Compound & Space group & System & Functional & Remark & Result \\
\hline
amorphous InGaZnO₄ with a low mass density of 5.53 g cm⁻³ & - & O atom (bonded to 1 In, 1 Ga and 1 Zn; 3.28 Å from the defect) at an O vacancy holding one H (charge +1; as H on metal; the missing O was bonded to 3 In and 1 Ga; nearest metals Ga at 1.9 Å, In at 2.3 Å, In at 2.4 Å, In at 2.5 Å and In at 3.0 Å) & LAK on r2SCAN geometries & such values missed their lab check; a learned potential made the glass & ¹⁷O NMR quadrupolar coupling parameter C_Q 3.79 MHz \\
dissociation step *CHCHCCHCHC → *CHCCHCHC + *CH on the (0001) facet of Co & - & - & r2SCAN+rVV10//rev-vdW-DF2 & the same calculation in rev-vdW-DF2 missed its lab check; its magnetic state may differ from rev-vdW-DF2's & intrinsic activation energy of the surface step, from the adsorbed reactant 1.07 eV \\
cubic zinc-blende AlN with 16.7% of the cations substituted by Mg and 16.7% by Si & - & zero stress, one Al₃₂Mg₈Si₈N₄₈ special quasirandom structure (SQS) & r2SCAN+rVV10 & not checked against measurements & relative energy (wurtzite phase = 0) 24.9 meV per formula unit \\
gas-phase reaction SiH3OCH(CH3)2 → CH3C(CH3)O + SiH4 & - & - & PBE0-D3(BJ) & the same calculation in ωB97M-V missed its lab check on main-group barriers & one-step enthalpy of activation, 298 K 265.9 kJ/mol; activation entropy at 298 K and 1 bar (one step) -17 J/(mol K) \\
gas-phase reaction SiCl(CH3)3 + SiF(OSiH3)3 → SiF(CH3)3 + SiCl(OSiH3)3 & - & second reactant: a molecular model of a fluoride; surface modeled: silica & transition-state theory with Eckart tunneling on r2SCAN-D4//ωB97X-D3(BJ) & not checked against measurements & common logarithm of the high-pressure limiting rate coefficient in cm³ molecule⁻¹ s⁻¹ at 100 °C -37.9; common logarithm of the high-pressure limiting rate coefficient in cm³ molecule⁻¹ s⁻¹ at 200 °C -33.3; common logarithm of the high-pressure limiting rate coefficient in cm³ molecule⁻¹ s⁻¹ at 300 °C -30.2; common logarithm of the high-pressure limiting rate coefficient in cm³ molecule⁻¹ s⁻¹ at 400 °C -28.0 \\
a-InZnO (In:Zn = 1:1) & - & In atom (bonded to 6 O at 2.13 to 2.26 Å), quenched, defect-free, sample ID 2 & LAK on r2SCAN geometries & such values missed their lab check, which had only other elements; a learned potential made the glass & ¹¹⁵In NMR quadrupolar coupling parameter C_Q -149 MHz \\
SnH₂ + H₂O dissociation channel of the isolated SnH₂(OH₂) molecule & - & - & PBE0-D3(BJ)//ωB97X-D3(BJ) & not checked against measurements & ΔE_diss(0 K) 0.49 eV \\
3R-MoS2 & R3m & P on Mo's site & DD-RSH-CAM & this method missed its lab check & (0/-) acceptor level above the valence band 0.23 eV; (0/-) acceptor level below the conduction band 1.15 eV \\
AlN (wurtzite), Zn content 12.5% and Hf content 12.5% of cation sites & - & zero stress, one Al₃₆Zn₆Hf₆N₄₈ SQS supercell, coherent switching path through the planar layered-hexagonal structure & r2SCAN+rVV10 & - & saddle-point volume per cation site 21.04 Å³; transition-state c/a ratio 1.284; theoretical Eg (at the transition state) 1.61 eV \\
surface reaction chain-C6(ads) → CCCC(ads) + C2(ads) on the Si-terminated (111) surface of NiSi₂ & - & chain-C6: a chain of bare carbon atoms & rev-vdW-DF2 & the surface itself rearranges & dTS(C–C) of the breaking bond 2.34 angstrom; magnitude of the TS imaginary frequency with the slab atoms held fixed 297 cm^-1; transition-state net Bader charge of the adsorbate -4.77 e; zero-point energy correction to the forward activation energy -0.10 eV \\
(0001) face of ruthenium with 25% of its hcp hollows filled by oxygen in a 2×2 superstructure & - & surface Ru atom (bonded to O and 9 Ru, and to Cl of the adsorbate; 1.1 Å below the adsorbate-free surface's top heavy atom; one of 4 alike) beside reacted SiCl4 (split into Cl2Si (on O and Ru) and 2 × Cl (on Ru)), θ = 0.99 nm⁻² & r2SCAN ΔSCF on r2SCAN+rVV10 geometries & its lab check passed, but had no case like this; other products may be lower & Ru 3d5/2 BE (vs. EF, one-point calibration to experiment) 280.11 eV; Ru 3d5/2 core-level shift with respect to the substrate line 0.12 eV; Ru 3d5/2 initial-state shift vs. the substrate line 0.20 eV; screening component of the substrate-referenced ruthenium 3d5/2 binding-energy shift -0.08 eV \\
pristine Ta(110) & - & ordered monolayer of the phosphonic acid C12H27O3P (R-PO(OH)2 → RPO3H* + ½ H2, R = dodecyl), packing density 3.72 molecules/nm², 2 per supercell & optB88-vdW on rev-vdW-DF2 geometries & this kind of calculation missed its lab check; such changes were mostly too negative; noisy by about 0.05 eV & work-function modification Δϕ due to the coating -2.69 eV \\
TaSe₃ (tantalum triselenide) & P2₁/m, #11 & r2SCAN cell and atomic positions, with c > a > b & r2SCAN+SOC & without dispersion, so weakly bound layers or chains may lie too far apart; its Fermi surface is small, so slight doping could change this greatly & average carrier speed at the Fermi level 2.00 ×10⁵ m/s \\
4H-silicon carbide & - & defect pair of a carbon monovacancy and the hydrogen interstitial (V_C–Hᵢ), 4H polytype, charge 0, spin 1/2, on the quasi-cubic site of C, about Cs symmetry, nucleus: C with 4 Si at 1.88 to 1.90 Å, 1.9 Å from the atom with the most spin & r2SCAN on HSE06 geometries & - & integrated spin magnetization in the atom's Voronoi volume 0.049 electrons \\
dissociation of SiH₃N(C(CH₃)(NCH₃))(CH₃)* into SiH₂N(C(CH₃)(NCH₃))(CH₃)* and H* on Cu(111) & - & - & harmonic transition-state theory on rev-vdW-DF2 & this method missed its lab check on barriers; it probably has a faster way to split & log10 of the forward rate coefficient in s⁻¹ at 200 °C 13.0; log10 of the forward rate coefficient in s⁻¹ at 300 °C 13.1; log10 of the forward rate coefficient in s⁻¹ at 400 °C 13.1; log10 of the reverse rate constant in s⁻¹ at 300 °C, per site at unit coverages 7.0; log10 of the reactive sticking probability at 300 °C 0.0 \\
formation of 2 bromine adatoms from adsorbed Br₂ on silicon-terminated tetragonal MoSi₂(112) & - & - & harmonic transition-state theory on RPBE//rev-vdW-DF2 & the path may rise further; only an estimate, as no saddle converged & log10 of the forward rate coefficient in s⁻¹ at 200 °C 11.9; log10 of the forward rate coefficient in s⁻¹ at 300 °C 12.0; log10 of the forward rate coefficient in s⁻¹ at 400 °C 12.0; log10 of the reverse rate constant in s⁻¹ at 300 °C, per site at unit coverages -10.3; log10 of the reactive sticking probability at 300 °C 0.0 \\